First-principles data

| Crystal | Case | Theory | Remark | Binding energy of the Ni 2p3/2 photoemission line (zero at the Fermi level, calibrated using one measured line) [eV] | Ni 2p3/2 binding energy shift relative to the substrate peak [eV] |
|---|---|---|---|---|---|
| clean (110)-oriented NiAl surface | surface Ni atom (bonded to 6 Al and 4 Ni, and to Br of the adsorbate; 0.1 Å below the adsorbate-free surface's top heavy atom; one of 4 alike) beside reacted Br2 (split into 2 × Br (on Al and Ni)), adsorption density 1.08 nm⁻² | PBEsol ΔSCF on r2SCAN+rVV10 geometries | its lab check passed, but had no case like this; other products may be lower | 852.53 | -0.34 |